DFT results

crystal, symmetry, case, theory, remark, result
TiN(111) with a mixed O/OH termination (O:OH = 2:1) filling all sites of the next N layer, -, "F atom (in C4HF5, which has no bond to the surface; bonded to C; F-C 1.32 Å; one of 4 alike) of reacted hexafluorobutadiene (split into C4HF5 (with H from the slab, with no bond to the surface) and HF (with H from the slab, with no bond to the surface)), coverage 1.08 per nm²", r²SCAN ΔSCF on r²SCAN+rVV10 geometries, not checked against measurements; an idealized termination; other products may be lower, "ΔE_B(F 1s) + Φ(adsorbate-free surface), relative to gaseous C4F6 F bonded to C at 1.31 Å -3.64 eV; initial-state part of the F 1s shift (relative to F bonded to C in gaseous C4F6, F-C 1.31 Å, after adding the adsorbate-free surface's work function) -2.26 eV; final-state (screening) part of the F 1s shift (relative to F bonded to C in gaseous C4F6, F-C 1.31 Å, after adding the adsorbate-free surface's work function) -1.38 eV"
NH2/NH-terminated β-Si3N4(0001) with 6.0 NH2 nm⁻² and 6.0 NH nm⁻², -, "surface N atom (bonded to H and Si, and to V of the adsorbate; donating an H bond to N; level with the adsorbate-free surface's top heavy atom) beside the adsorbed product of the step N-H* + VOCl3 → N-VOCl2* + HCl, coverage 0.67 per nm²", r²SCAN on r²SCAN+rVV10 geometries, "the product may have lower forms; less sure, as electrons probably drifted into a level that the hole pulls down", Bader charge of N with the core hole (hole charge included) -1.35 e
alpha-Al2O3, R-3c, "complex of a substitutional carbon impurity at the oxygen site and interstitial hydrogen (C_{O}–H_{i}), net spin 0 μB at charge +3 and 1 μB at charge +2, in a metastable form at charge +2", r2SCAN meta-GGA, it has rearranged away from the named sites; one charge is never the lowest (negative U); such energies were too low in their lab check, vertical photoluminescence energy for electron capture at charge +3 1.23 eV; vertical photoionisation energy for hole release from charge state +3 5.92 eV
cuprite Cu2O, -, "complex of a substitutional zinc impurity at the copper site and interstitial hydrogen (Zn_{Cu}–H_{i}), in its lowest form at each charge", HSE06 hybrid DFT, not checked against measurements, "lowest eigenvalue of the elastic dipole tensor in charge state 0 (positive for lattice expansion) 2.8 eV; middle principal value of the elastic dipole tensor P_ij at q = 0 (positive = expands the crystal) 3.2 eV; highest principal component of the elastic dipole tensor, P_max (charge state 0, positive for expansion of the host) 5.3 eV"